Calculated properties

Pb3SeTe2(001) surface (#129), 18.8 Å thick; hybrid DFT (HSE06); theoretical direct band gap 1.161 eV
MgCd3SeTe3 (Pm); DFT (r2SCAN); theoretical density 5.161 g/cm³; mean distance to the closest neighbouring atom 2.728 angstrom; a-axis length 7.852 angstrom; lattice parameter b 4.550 angstrom; c 7.856 angstrom; interaxial angle β in the conventional cell 109.3 °
ScPt2Ag (#139); DFT (r2SCAN); a-axis length 4.116 angstrom; c 7.780 angstrom
Cd6S4SeTe (R3), In substituting for Cd (next to 3 S and 1 Se), 1 in 12; r2SCAN+D3(BJ); ΔE_sub 1.0 eV
Ni5In (#65); GAM; N(E) within ~0.2 eV of E_F 1.403 states/eV per atom; electron spin polarization in an energy window around E_F -64.50 %; max. atomic spin moment m_s 0.418 Bohr magnetons
Cu2Ni4Pd (#8); DFT-LDA (remark: doubtful: it includes the strain energy of another functional's geometry); enthalpy of mixing ΔH_mix from the C2/m end members Cu2Pd5 and Cu2Ni5 28.37 meV atom⁻¹
Rb2MnCu2Te4, (110) thin film, ~8 Å thick, indexed on the ordered crystal's axes; DFT-LDA; vacuum work function 4.3 eV
Ba2Zn2SiSn (P-6m2), Eu substituting for Ba, 1 in 8; DFT (r2SCAN); N(E) within ~0.4 eV of E_F 0.553 states/eV per atom; electron spin polarization in an energy window around E_F 49.62 %; net spin magnetic moment per cell 7.121 Bohr magnetons; max. atomic spin moment m_s 6.955 Bohr magnetons
LaZnSi(110) surface (#109), 7.5 Å thick; DFT (r2SCAN); vacuum work function 3.4 eV
V2Ir3Zn (#123), Al atom occupying a Zn lattice site, on 1 of 4 sublattice sites; DFT (PBEsol); ΔE_sub -1.2 eV
Ti2V3C4 (#12), Cr atom occupying a vanadium lattice site (5-fold site), on 1 of 9 sublattice sites; hybrid DFT (HSE06); N(E) within ~0.4 eV of E_F 0.290 states/eV per atom
PdCuZn2 (P4/mmm), In substituting for Pd, 1 in 8; r2SCAN+D3(BJ)-ATM (remark: doubtful); ΔE_sub 1.8 eV
La2AuZnSi2 (#187); DFT (PBEsol); E_form -0.8 eV atom⁻¹
Pd2CuSn (Pmmm); DFT (r2SCAN); N(E) within ~0.4 eV of E_F 0.439 states/eV per atom
ZrSeTe (#8), 2D form, layer count 1; HSE06+D3(BJ); theoretical bandgap energy 0.3 eV
SnGe4C (I-4m2), (100) surface, 5.7 Å film, hydrogen-capped; r2SCAN+SOC; electron affinity (EA) 3.9 eV